DFT results

PBEsol gives ordered Mg₀.₄Zn₀.₆O (space group Imm2, orthorhombic) (uniaxial [100] strain of -4.5%, laterally clamped) an energy relative to the unstrained cell of 17.31 meV/atom and a uniaxial stress, positive in tension of -10.26 GPa. MEAM (force field) gives MnFeNi6 (space group P4/mmm) (+2.4% biaxial strain in the (110) plane) an energy relative to the unstrained cell of 12.98 meV/atom and a mean in-plane stress, positive in tension of 7.465 GPa. GFN1-xTB (tight binding) predicts that ordered In₀.₃₇₅Ga₀.₃₇₅Al₀.₂₅N (space group Cm, monoclinic) ((100) in-plane biaxial strain of -3%) has an energy relative to the unstrained cell of 14.50 meV/atom and a mean in-plane stress, positive in tension of -5.620 GPa. PBEsol predicts that γ-TaNO ((001) in-plane biaxial strain of +1%) has an energy relative to the unstrained cell of 3.907 meV/atom and a mean in-plane stress, positive in tension of 4.782 GPa. optB88-vdW predicts that InTaAs₂Cl₂ (space group Pm, monoclinic) ((001) in-plane biaxial strain of -0.8%) has an energy relative to the unstrained cell of 0.584 meV/atom and a mean in-plane stress, positive in tension of -0.453 GPa. PET-MAD-S 1.6 (machine-learned potential) predicts that TiTaRu₂ (space group P4/mmm, tetragonal) (+1% biaxial strain in (001), no Poisson relaxation) has an energy relative to the unstrained cell of 3.329 meV/atom and a mean in-plane stress, positive in tension of 3.443 GPa. PET-OMat-S+D3(BJ) (machine-learned potential) predicts that 1T-HfS2 (space group P-3m1) (-1% biaxial strain in the (0001) plane) has an energy relative to the unstrained cell of 2.357 meV/atom and a mean in-plane stress, positive in tension of -1.834 GPa. PBEsol gives Fe₂Co₃Ni₃ (space group P4mm, tetragonal) ((001) in-plane biaxial strain of +3%) (remark: doubtful) an energy relative to the unstrained cell of 14.29 meV/atom.